Computed values

Q: What does r2SCAN meta-GGA give for intermetallic Nb6Mo5Mn (#71)?
A: The second-order elastic constant C44 is 62.8 GPa, the second-order elastic constant C55 is 115 GPa and the second-order elastic constant C66 is 61.3 GPa.

Task: estimate the r2SCAN meta-GGA result for Hf2Zr3Zn (P4/mmm).
Answer: second-order elastic constant C11 156 GPa, second-order elastic constant C12 57.1 GPa, second-order elastic constant C13 87.0 GPa, second-order elastic constant C33 121 GPa, second-order elastic constant C44 71.0 GPa and second-order elastic constant C66 28.6 GPa

Task: estimate the r2SCAN meta-GGA result for TmAgSn (P63mc).
Answer: spectral position of the reflectivity minimum 410 nm and dip reflectivity R_dip 44 %

Q: What does r2SCAN meta-GGA give for potassium copper americium sulfide (K2Cu4Am4S9) (#12)?
A: The PDOS(E_F) of copper 3d orbitals per eV per atom of Cu is 0.18, the PDOS(E_F) of americium 6d orbitals per eV per atom of Am is 0.061, the PDOS(E_F) of americium 5f orbitals per eV per atom of Am is 1.34 and the PDOS(E_F) of sulfur 3p orbitals per eV per atom of S is 0.23.

Task: estimate the r2SCAN meta-GGA result for intermetallic ScRhIrGa (#216).
Answer: Im ε_inter at ħω = 0.5 eV 44, Im ε_inter at ħω = 0.75 eV 46, Im ε_inter at ħω = 1 eV 44, Im ε_inter at ħω = 1.25 eV 36, Im ε_inter at ħω = 1.5 eV 32 and Im ε_inter at ħω = 2 eV 18

Task: estimate the r2SCAN meta-GGA result for intermetallic VMnFeIr (#216).
Answer: L* 83, redness (a*) 4, CIE 1976 b* coordinate -3 and colour coordinate C* (CIELAB) 5

Q: What does r2SCAN meta-GGA give for Ni5Al (P-62m)?
A: The ħω_p (intraband, unscreened) is 5.05 eV, the lowest of the three principal unscreened plasma energies is 4.96 eV, the energy of the lowest-lying plasmon is 14.73 eV, the −Re(ε)/Im(ε) at a wavelength of 633 nm is 0.56, the opaque-surface solar absorptance α_sol is 32 % and the T_lum (film thickness 10 nm) is 26 %.

Task: estimate the r2SCAN+rVV10 result for Nb2WSe2S4 (Cm).
Answer: formation enthalpy -1.02 eV per atom

Task: estimate the r2SCAN with spin–orbit coupling result for calcium yttrium tantalum nitride (Ca2YTaN4) (#10).
Answer: valence-band spin splitting Δ_v 0.00 meV, VB spin-splitting coefficient α 0.00 eV Å, spin splitting of the conduction band 0.00 meV and coefficient α of the linear-in-k spin splitting in the conduction band 0.00 eV Å

Q: What does r2SCAN meta-GGA give for BaSrYCu4O8 (#38)?
A: The max. atomic-sphere spin moment m_s is 0.47 μ_B.

Q: What does r2SCAN meta-GGA give for calcium palladium aluminum silicide (CaPdAlSi2) (#119)?
A: The mean Bader basin volume V_Bader of Ca is 13.2 Å^3, the mean Bader basin volume V_Bader of Pd is 21.5 Å^3, the mean Bader basin volume V_Bader of Al is 7.3 Å^3 and the mean Bader basin volume V_Bader of Si is 22.9 Å^3.

Q: What does r2SCAN meta-GGA give for intermetallic ScPt9Ga2 (#123)?
A: The spectral reflectance R(λ) at 450 nm is 66 %, the spectral reflectance R(λ) at 550 nm is 61 %, the spectral reflectance R(λ) at 633 nm is 54 % and the spectral reflectance R(λ) at 650 nm is 53 %.